1. transition state of the gas-phase ligand exchange Ru(CH3)Cp(CO)2 + GeH4 → RuHCp(CO)2 + GeH3CH3, singlet channel, step 1 out of 2: ωB97X-D3(BJ) Ge-C bond distance (bond that forms during the reaction) 2.80 angstrom, Ge-C Mayer bond order (bond formed by the reaction) 0.15